DFT results

Within r2SCAN, an O atom (bonded to 2 In and 1 Zn; 3.24 Å from the defect) at an O vacancy holding one H (charge -1; as H on metal; the missing O was bonded to 3 In; nearest metals In at 2.1 Å, In at 2.6 Å, In at 2.6 Å, Ga at 2.6 Å and Ga at 3.1 Å) in amorphous In-Ga-Zn oxide (In:Ga:Zn = 2:1:3) (remark: not checked against measurements; a learned potential made the glass; the structure isn't a minimum in HSE06; it may ionize in a larger cell; metals trap two of the electrons, and in HSE06 such forms are almost never as stable as charge +1; without the cell's charged background, about 0.2 eV higher per unit of positive charge; with the core hole its sign may differ) is found to have an O 1s binding energy shift without final-state effects, relative to the O average in the defect-free film of -0.21 eV and an initial-state O 1s core-level shift (CLS) from the same atom's binding energy in the pristine structure of 0.02 eV.

An O atom (bonded to 3 In and 1 Zn; 3.99 Å from the defect) at interstitial H (charge +1; as a hydroxyl; nearest metals Zn at 2.4 Å, In at 2.6 Å, In at 2.7 Å, In at 2.7 Å and Zn at 3.0 Å) in amorphous In-Zn oxide (In:Zn = 2:1) was studied in r2SCAN (remark: not checked against measurements; a learned potential made the glass; includes a lasting rearrangement of the glass; without the cell's charged background, about 0.2 eV higher per unit of positive charge; with the core hole its sign may differ), where its O 1s binding energy shift without final-state effects, relative to the O average in the defect-free film equals 0.60 eV and its initial-state O 1s core-level shift (CLS) from the same atom's binding energy in the pristine structure equals 0.12 eV.

An O atom (bonded to 1 In and 3 Zn; 2.91 Å from the defect) at interstitial H (charge -1; as H on metal; nearest metals Zn at 1.7 Å, Zn at 1.7 Å, Zn at 2.1 Å, Zn at 2.6 Å and In at 3.1 Å) in amorphous indium-zinc oxide (1:5 In:Zn) was studied in r2SCAN (remark: not checked against measurements; a learned potential made the glass; usually not the lowest form at this charge; without the cell's charged background, about 0.2 eV higher per unit of positive charge; with the core hole its sign may differ), where its O 1s binding energy shift without final-state effects, relative to the O average in the defect-free film equals -0.30 eV and its initial-state O 1s core-level shift (CLS) from the same atom's binding energy in the pristine structure equals -0.10 eV.

An O atom (bonded to 1 In and 2 Ga; 3.55 Å from the defect) at interstitial H (charge +1; as a hydroxyl; nearest metals Ga at 2.5 Å, Ga at 2.6 Å, In at 2.8 Å, Ga at 2.8 Å and In at 2.9 Å) in amorphous indium-gallium oxide (1:5 In:Ga) was studied in r2SCAN (remark: not checked against measurements; a learned potential made the glass; without the cell's charged background, about 0.2 eV higher per unit of positive charge; with the core hole its sign may differ), where its O 1s binding energy shift without final-state effects, relative to the O average in the defect-free film equals 0.22 eV and its initial-state O 1s core-level shift (CLS) from the same atom's binding energy in the pristine structure equals 0.08 eV.